DFT results

compound & symmetry & case & method & remark & result \\
\hline
Ti4CrN3 & P63/mmc & on the lattice of Ti4AlN3 & GGA-PBEsol & - & DOS near EF (about ±0.4 eV) 0.576 states/eV per atom; near-EF spin polarization 4.01 %; largest single-site spin moment (m_max) 2.389 μ_B \\
trigonal GaInN2 & P3m1 & at 9 GPa & WC & - & atomic volume 12.7 Å³/atom \\
hexagonal SbB7P8 & P-6m2 & - & PBE+D3(BJ) & - & formation energy 0.35 eV/atom \\
monoclinic GaSc5InN7 & Cm & - & GGA-PBEsol & - & electron effective mass m* 0.40 m0 \\
γ-Ge3N4 & Fd-3m & - & HSE & - & computed VBM–CBM gap 3.23 eV \\
monoclinic W2NbTaAs8 & Cm & -1% biaxial strain in the (100) plane & r²SCAN & - & lattice parameter along the a axis 13.68 Å; b lattice parameter 3.355 Å; cell length c 9.134 Å; mass density 9.899 g/cc; mean nearest-neighbour (NN) spacing 2.562 Å; shortest As–neighbor distance in the first coordination shell 2.429 Å \\
rhombohedral HgMgSeTe & R3m & - & GGA-PBEsol & without LO-TO splitting & highest-frequency Γ mode without LO–TO splitting 248 1/cm \\
triclinic TaScO4 & P-1 & +0.5% uniaxial strain along [100] & GGA-PBEsol & without LO-TO splitting & highest-frequency Γ mode without LO–TO splitting 789 1/cm \\